{"compound": "Br atom transfer from adsorbed SiBrI to the Si-terminated (112) surface of tetragonal MoSi2, leaving SiI*", "method": "harmonic transition-state theory on RPBE//rev-vdW-DF2", "log10 of the forward rate constant in s⁻¹ at 200 °C": 10.5, "log10 of the forward rate constant in s⁻¹ at 300 °C": 10.8, "log10 of the forward rate constant in s⁻¹ at 400 °C": 11.0}
{"compound": "the reaction Al(N(CH3)2)3Cl* → Al(N(CH3)2)2Cl* + N(CH3)2* on Al/Ir-terminated IrAl(110)", "method": "harmonic transition-state theory on rev-vdW-DF2", "remark": "this method missed its lab check on barriers; DFT didn't follow the whole path", "log10 of the forward rate constant in s⁻¹ at 200 °C": 6.8, "log10 of the forward rate constant in s⁻¹ at 300 °C": 7.8, "log10 of the forward rate constant in s⁻¹ at 400 °C": 8.5, "common logarithm of the rate constant of the back reaction in s⁻¹ per site, at 300 °C and unit coverages": 2.3}
{"compound": "decomposition of adsorbed Al(CH3)Cl2 to adsorbed AlCl2 and adsorbed CH3 on Al/Ni-terminated NiAl(110)", "method": "harmonic transition-state theory on RPBE//rev-vdW-DF2", "log10 of the forward rate constant in s⁻¹ at 200 °C": 4.7, "log10 of the forward rate constant in s⁻¹ at 300 °C": 6.1, "log10 of the forward rate constant in s⁻¹ at 400 °C": 7.0, "common logarithm of the rate constant of the back reaction in s⁻¹ per site, at 300 °C and unit coverages": 11.0, "log10 of the reactive sticking coefficient at 300 °C": -6.1}
{"compound": "reaction Mo(PhEt)2* → Mo(cyclo[C(CHCH3)CHCHCHCHCH])(PhEt)* + H* on Mo(110) precovered with 4.6 CN per nm²", "system": "1.75 nm² cell, PhEt: ethylbenzene", "method": "harmonic transition-state theory on r2SCAN+rVV10//rev-vdW-DF2", "remark": "the same calculation in rev-vdW-DF2 missed its lab check on clean surfaces' barriers", "log10 of the forward rate constant in s⁻¹ at 200 °C": 9.1, "log10 of the forward rate constant in s⁻¹ at 300 °C": 9.8, "log10 of the forward rate constant in s⁻¹ at 400 °C": 10.2, "common logarithm of the rate constant of the back reaction in s⁻¹ per site, at 300 °C and unit coverages": 4.2}